Calculated properties

1. splitting of CHCHC* into CHC* and CH* on the Mo$_5$Si$_3$(110) surface with silicon as the outermost layer: optB88-vdW//rev-vdW-DF2 (remark: the same calculation in rev-vdW-DF2 missed its lab check) E$_{TS}$ − E$_{IS}$, with the adsorbed reactant as initial state 0.86 eV
2. CH$_2$CCHCCH$_2$(ads) → CH$_2$CCHCCH(ads) + H(ads) on NiSi(010) (Ni/Si termination, b < a < c): rev-vdW-DF2 (remark: this method missed its lab check; the barrier may be too low, as DFT didn't follow the whole path) E$_{TS}$ − E$_{IS}$, with the adsorbed reactant as initial state 1.28 eV